## LuBiAl₂O₆ in R3, substitutional germanium on the bismuth site, substituted fraction x = 1/4
r²SCAN results
net spin moment of the cell: 1 μB
largest spin moment on one atom: 0.324 μB

## Ga₃AlP₃Sb in P3m1, substitutional zinc on the gallium site (site 1 of 3), substituted fraction x = 1/12
HSEsol results
remark: doubtful
net spin moment of the cell: 0.000 μB
largest spin moment on one atom: 0.000 μB

## AgScS₂ in R3m, substitutional antimony on the sulfur site (6-fold site), substituted fraction x = 1/14
GGA-PBE results
remark: doubtful: the moment doesn't fit the electron count, so bands are partly filled on this k-mesh
net spin moment of the cell: 0.851 μB
largest spin moment on one atom: 0.142 μB

## zinc-blende BeS, neutral beryllium vacancy, 54-atom supercell
GGA-PBE results
net spin moment of the cell: 2 μB
largest spin moment on one atom: 0.185 μB

## MgCd₂Zn₃O₆ in C222, neutral zinc vacancy (site 2 of 2), 24-atom supercell
vdW-DF-cx results
net spin moment of the cell: 2 μB
largest spin moment on one atom: 0.349 μB

## CdHfO₃ in R3c, substitutional indium on the hafnium site, substituted fraction x = 1/6
LDA results
remark: doubtful
net spin moment of the cell: 0.002 μB
largest spin moment on one atom: 0.000 μB

## Ba₂CuO₂Cl in R-3m, neutral chlorine vacancy, 24-atom supercell
GGA-PBE results
remark: doubtful
net spin moment of the cell: 0.000 μB
largest spin moment on one atom: 0.000 μB

## CaFe2Si4O12 in C2, F substituting for O (site 5 of 6), 1 in 24
r²SCAN results
remark: not the ground state
net spin moment of the cell: 19 μB
largest spin moment on one atom: 3.876 μB